Simulation summary

Calculations on the Mg-Pd-Ga compound MgPd2Ga (Fm-3m) with DFT-r2SCAN yield an ω_p,min over all directions of 7.80 eV, a largest principal plasma frequency of 7.80 eV, a square root of the Fermi-surface average of v_F² of 9.73 10⁵ m/s, a ρλ product of 8.0 10⁻¹⁶ Ω m², a product of bulk resistivity and mean free path along the most favourable axis of 8.0 10⁻¹⁶ Ω m² and a product of bulk resistivity and mean free path along the least favourable axis of 8.0 10⁻¹⁶ Ω m². With DFT-r2SCAN, we obtain for Y2ScGe2 (yttrium scandium germanide) (P4/mbm) an ω_p,min over all directions of 1.78 eV, a largest principal plasma frequency of 2.79 eV, a square root of the Fermi-surface average of v_F² of 2.96 10⁵ m/s, a ρλ product of 25.8 10⁻¹⁶ Ω m², a product of bulk resistivity and mean free path along the most favourable axis of 21.3 10⁻¹⁶ Ω m² and a product of bulk resistivity and mean free path along the least favourable axis of 45.4 10⁻¹⁶ Ω m². Calculations on zirconium monohydride (Pm-3) with DFT-r2SCAN yield an ω_p,min over all directions of 1.76 eV, a largest principal plasma frequency of 1.76 eV, a square root of the Fermi-surface average of v_F² of 2.78 10⁵ m/s, a ρλ product of 48.5 10⁻¹⁶ Ω m², a product of bulk resistivity and mean free path along the most favourable axis of 48.5 10⁻¹⁶ Ω m² and a product of bulk resistivity and mean free path along the least favourable axis of 48.5 10⁻¹⁶ Ω m². With DFT-r2SCAN, we obtain for Zr3Be5Zn (P-62m) an ω_p,min over all directions of 3.61 eV, a largest principal plasma frequency of 5.41 eV, a square root of the Fermi-surface average of v_F² of 4.34 10⁵ m/s, a ρλ product of 12.0 10⁻¹⁶ Ω m², a product of bulk resistivity and mean free path along the most favourable axis of 7.2 10⁻¹⁶ Ω m² and a product of bulk resistivity and mean free path along the least favourable axis of 17.7 10⁻¹⁶ Ω m². With r²SCAN+rVV10, we obtain for the Na-Zn-Bi compound Na3Zn2Bi3 (Cmcm) an ω_p,min over all directions of 0.82 eV, a largest principal plasma frequency of 1.29 eV, a square root of the Fermi-surface average of v_F² of 3.85 10⁵ m/s, a ρλ product of 172.4 10⁻¹⁶ Ω m², a product of bulk resistivity and mean free path along the most favourable axis of 128.3 10⁻¹⁶ Ω m² and a product of bulk resistivity and mean free path along the least favourable axis of 259.2 10⁻¹⁶ Ω m². With DFT-r2SCAN, we obtain for L10 TiGa an ω_p,min over all directions of 4.44 eV, a largest principal plasma frequency of 5.31 eV, a square root of the Fermi-surface average of v_F² of 4.97 10⁵ m/s, a ρλ product of 9.9 10⁻¹⁶ Ω m², a product of bulk resistivity and mean free path along the most favourable axis of 8.9 10⁻¹⁶ Ω m² and a product of bulk resistivity and mean free path along the least favourable axis of 12.7 10⁻¹⁶ Ω m². With DFT-r2SCAN, we obtain for Rh3TiTe6 (rhodium titanium telluride) (P-31c) an ω_p,min over all directions of 1.79 eV, a largest principal plasma frequency of 2.05 eV, a square root of the Fermi-surface average of v_F² of 2.72 10⁵ m/s, a ρλ product of 46.6 10⁻¹⁶ Ω m², a product of bulk resistivity and mean free path along the most favourable axis of 35.8 10⁻¹⁶ Ω m² and a product of bulk resistivity and mean free path along the least favourable axis of 54.8 10⁻¹⁶ Ω m². Calculations on Pt5Cu4Sb (platinum copper antimonide) (P-1) with DFT-r2SCAN yield an ω_p,min over all directions of 4.50 eV, a largest principal plasma frequency of 6.26 eV, a square root of the Fermi-surface average of v_F² of 6.56 10⁵ m/s, a ρλ product of 12.3 10⁻¹⁶ Ω m², a product of bulk resistivity and mean free path along the most favourable axis of 9.1 10⁻¹⁶ Ω m² and a product of bulk resistivity and mean free path along the least favourable axis of 15.6 10⁻¹⁶ Ω m². With r²SCAN+rVV10, we obtain for B1 yttrium monoantimonide an ω_p,min over all directions of 2.24 eV, a largest principal plasma frequency of 2.24 eV, a square root of the Fermi-surface average of v_F² of 7.21 10⁵ m/s, a ρλ product of 71.7 10⁻¹⁶ Ω m², a product of bulk resistivity and mean free path along the most favourable axis of 71.7 10⁻¹⁶ Ω m² and a product of bulk resistivity and mean free path along the least favourable axis of 71.7 10⁻¹⁶ Ω m². With DFT-r2SCAN, we obtain for D88 Zr5Si3 an ω_p,min over all directions of 2.42 eV, a largest principal plasma frequency of 3.38 eV, an ω_p,a of 2.42 eV, a plasma frequency ω_p along b of 2.42 eV, a ħω_p,c of 3.38 eV and a square root of the Fermi-surface average of v_F² of 3.98 10⁵ m/s. Calculations on K2Mn3P3 (potassium manganese phosphide) (Imm2) with DFT-r2SCAN yield an ω_p,min over all directions of 0.37 eV, a largest principal plasma frequency of 2.13 eV, a square root of the Fermi-surface average of v_F² of 3.43 10⁵ m/s, a ρλ product of 62.8 10⁻¹⁶ Ω m², a product of bulk resistivity and mean free path along the most favourable axis of 41.7 10⁻¹⁶ Ω m² and a current spin polarisation (positive for majority spin) of 98 %.